compound & system & functional & remark & ΔE$_{ads}$ relative to the clean surface (positive = weaker adsorption) [eV] \\
\hline
IrCl(CO)$_{3}$ adsorbed on Ir(111) already carrying 5.8 NH adsorbates per square nanometre & surface cell area 1.03 nm² & rev-vdW-DF2 & this method missed its lab check on clean surfaces; a bond is so stretched that an adsorbate may be little more than its pieces; the layer rearranges into a higher form than its reference, and a lower one may exist; it may split as it lands & 0.50 \\